Simulation summary

We ran DFT (PBEsol) on Ga$_{2}$CO (P-4m2) (remark: without LO-TO splitting) and found that its highest phonon wavenumber at q = 0 (without LO–TO splitting) is 720 cm^-1.

When NaSrP (P4/nmm) is calculated with DFT (PBEsol) (remark: without LO-TO splitting), the highest phonon wavenumber at q = 0 (without LO–TO splitting) is 275 cm^-1.

We ran DFT (PBEsol) on In$_{5}$NAs$_{3}$Sb (R3m) (remark: without LO-TO splitting) and found that its highest phonon wavenumber at q = 0 (without LO–TO splitting) is 494 cm^-1.

We ran r2SCAN meta-GGA on beta-MoGe2 (I4/mmm) (+0.8% uniaxial strain along [001]) (remark: without LO-TO splitting) and found that its highest phonon wavenumber at q = 0 (without LO–TO splitting) is 260 cm^-1.